Ga-Zn-O in the amorphous phase (Ga:Zn at. ratio 2:1), O atom (of those within 4 Å) whose 1s level changes most at an O vacancy holding one H (charge +1)
functional: HSE06 ΔSCF on r²SCAN geometries
remark: not checked against measurements; a learned potential made the glass; some sites include a lasting rearrangement of the glass
1-standard-deviation spread of the O 1s XPS chemical shift over 25 sites: 0.59 eV